First-principles data

PBEsol gives Ge1 Se2 Ta1 [P6̄m2] a bulk modulus B of 73 GPa. r²SCAN+D3(BJ) gives Sb2O2Se [P21/m] a conduction-band effective mass of 0.70 m_0. r²SCAN+D4 gives As1 Cd1 P3 Si2 Zn1 [P1] (remark: doubtful) a conduction-band effective mass of 0.43 m_0. HSEsol predicts that S1 Te1 Ti1 [P3̄m1] (-4.5% biaxial strain in the (0001) plane) has a theoretical band-gap energy of 0.0 eV. MACE-MPA-0 (machine-learned potential) gives Mn2AlIn [P4/mmm] (remark: doubtful: it relaxed to a cell whose proportions differ from the given one's by over 8%) a highest zone-center phonon frequency of the computed cell of 263.2 cm-1 and a mixing enthalpy with respect to P4/mmm MnAl and P4/mmm MnIn of 74.24 meV per atom. PBEsol gives ZrGa2 [P6/mmm] a lattice parameter a of 4.082 Å, a c-axis lattice parameter of 3.592 Å, a density of 7.389 g/cm^3 and a nearest-neighbor distance averaged over all atoms of 2.559 Å. HSEsol+SOC gives HfReSn2S8 [C2/m] a V/N of 22 Å³/atom. r2SCAN gives CaMg2As2 [P-3m1] an enthalpy of formation of -1.1 eV/atom. LDA gives Bi1 Br4 S4 Sb3 [P1] (remark: doubtful) a hole effective mass (harmonic mean over directions) of 0.961 m_0. DD-r²SCANH gives Cd2 Mg3 O5 [C2/m] a theoretical band-gap energy of 4.1 eV. HSE06+BSE predicts that Br1 Cd1 F2 Rb1 [P4mm] has a refractive index at 589 nm including excitonic effects of 1.758. B3LYP predicts that MgPb3SnS5 [R3m] has a theoretical smallest direct gap of 1.463 eV. rVV10 gives Hf2ZrSe3Te3 [P31m] a bulk modulus B of 31 GPa. WC predicts that Cd2 Hg2 S3 Se1 [C2] (remark: doubtful: it includes the strain energy of another functional's geometry) has a mixing enthalpy with respect to I4̄2d CdHgSe₂ and I4̄2d CdHgS₂ of 2.813 meV per atom. WC gives Mg2SbH [P4/nmm] a DOS within ~0.2 eV of EF of 0.100 states/eV per atom. r²SCAN-L predicts that LaPt4Al3 [R-3m] has a theoretical band-gap energy of 0.0 eV.